SevenNet-l3i5 (machine-learned potential) run on trigonal Cd2HgF6 (P-3m1) finished: bulk modulus = 92 GPa
DFT-PBEsol run on cubic PtAg3 (Pm-3m) finished: volume = 16 Å³/atom
PET-OMAD-S (machine-learned potential) run on trigonal Na2InCl3 (P-3m1) finished: lowest optical phonon at the zone centre (negative if imaginary) = 48.21 cm⁻¹
DFT (LDA) run on trigonal SnW3S7Se (P3m1) (remark: doubtful: it includes the strain energy of another functional's geometry) finished: energy of formation = -0.7 eV/atom